formula; symmetry; case; theory; remark; result
NiRh3; Pmmm; -; HSEsol; -; "density of states within about 0.2 eV of the Fermi energy 0.982 states/eV per atom; average Fermi velocity 4.234 10⁵ m/s"
SnRh5; C2/m; -; vdW-DF-cx; -; density of states within about 0.2 eV of the Fermi energy 1.373 states/eV per atom
Pt2CoZr (100); I4/mmm; 5.8 Å film; AM05; -; "density of states within about 0.2 eV of the Fermi energy 1.367 states/eV per atom; spin polarisation near the Fermi level -38.39 %; largest local magnetic moment (spin contribution) 1.808 μB"
SnTaTi; -; (001)-cut slab, about 7 Å thick, with Sb for the outermost Sn; HISS; -; density of states within about 0.2 eV of the Fermi energy 0.380 states/eV per atom
Pd3Ti2; Cmcm; -; PBEsol; -; density of states within about 0.2 eV of the Fermi energy 0.810 states/eV per atom
FeMn4Ta5 (101); P4/mmm; 8.9 Å film; HSE06; -; "density of states within about 0.2 eV of the Fermi energy 0.358 states/eV per atom; spin polarisation near the Fermi level 11.63 %; largest local magnetic moment (spin contribution) 4.253 μB"
NiTiSb (110); F-43m; 10.4 Å film; vdW-DF-C09; -; density of states within about 0.2 eV of the Fermi energy 0.666 states/eV per atom
Mg6PtGa2; P-62m; (10-10) surface, 13.4 Å film; BEEF-vdW; doubtful; density of states within about 0.2 eV of the Fermi energy 0.350 states/eV per atom
CoRh4 (110); I4/m; 8.3 Å film; PBEsol; -; "density of states within about 0.2 eV of the Fermi energy 1.757 states/eV per atom; spin polarisation near the Fermi level -14.63 %; largest local magnetic moment (spin contribution) 1.688 μB"
Ir4Mg (110); I4/m; 4.3 Å film; HSEsol; -; density of states within about 0.2 eV of the Fermi energy 0.552 states/eV per atom
GaRhV2 (100); I4/mmm; 8.2 Å film; HSEsol; -; density of states within about 0.2 eV of the Fermi energy 0.529 states/eV per atom
GaAg2PdY4 (10-10); R-3m; 4.3 Å film; r2SCAN; -; density of states within about 0.2 eV of the Fermi energy 1.002 states/eV per atom
Y2IrSi2; P4/mbm; (100) surface, 6.4 Å film; PBEsol; -; density of states within about 0.2 eV of the Fermi energy 0.815 states/eV per atom
TcSr2O4 (001); I4/mmm; 6.4 Å film; HLE17; -; density of states within about 0.2 eV of the Fermi energy 0.410 states/eV per atom
Zn2Cu4Ca (101); I4/mmm; 11.7 Å film; SOGGA; doubtful; density of states within about 0.2 eV of the Fermi energy 0.318 states/eV per atom
CoUGe (010); Pnma; 4.3 Å film; PBEsol+SOC; -; "density of states within about 0.2 eV of the Fermi energy 1.607 states/eV per atom; largest local magnetic moment (spin contribution) 0.581 μB"